Simulation summary

| Compound | System | Functional | Remark | Binding energy offset of the ruthenium 3d5/2 photoemission peak from the substrate's own peak [eV] | Ru 3d5/2 XPS shift due to initial-state effects, measured from the substrate's own peak [eV] | Ru 3d5/2 final-state shift vs. the substrate line [eV] |
|---|---|---|---|---|---|---|
| bare RuAl(110) | surface Ru atom (bonded to 6 Al and 4 Ru, and to Cl and Ga of the adsorbate; 0.2 Å above the adsorbate-free surface's top heavy atom) beside reacted GaCl3 (split into ClGa (on Ru) and 2 × Cl (on Al and Ru)), coverage 1.00 per nm² | r²SCAN ΔSCF on r²SCAN+rVV10 geometries | its lab check passed, but had no case like this; other products may be lower | 0.14 | 0.18 | -0.04 |